hexagonal BN, beryllium-nitrogen pair (Be_B–N_B), at the measured lattice, charge 0, spin 1/2, about Cs symmetry, nucleus: B with 3 N at 1.43 to 1.46 Å, 2.48 Å from the atom with the most spin | hybrid DFT (HSE06) (remark: in a test radical the isotropic part was over 25% off the all-electron value) | smallest-magnitude principal value of the ¹¹B hyperfine tensor: -1.61 MHz | middle ¹¹B hyperfine tensor eigenvalue (ordered by magnitude): -2.94 MHz | largest-magnitude principal value of A(¹¹B): -7.28 MHz | core spin-polarisation contribution to the ¹¹B Fermi contact term: -2.16 MHz